The (100) surface of Ir5Pt (Cmmm) (7.7 Å film) was studied in PBEsol, where its work function equals 5.70 eV.
Sb$_\text{Mo}$ in wolframite-type MoNiO$_{4}$ (1 in every 4 substituted) was studied in PBEsol (remark: not the ground state), where its net spin moment of the cell equals 7 μB and its largest spin moment on one atom equals 1.441 μB.
Within LDA, Pd$_{8}$ON$_{15}$ (P1) (middle pair) (remark: doubtful: it includes the strain energy of another functional's geometry) is found to have an interaction energy of the pair (negative for attraction) of 0.060 eV.
Within vdW-DF2, neutral Se$_\text{i}$ in Al$_{4}$BaSe$_{7}$ (Pc) (cell size N$_{atoms}$ = 24) is found to have a computed widest gap near the Fermi level of 1.827 eV and a computed gap between filled and empty levels of 1.827 eV.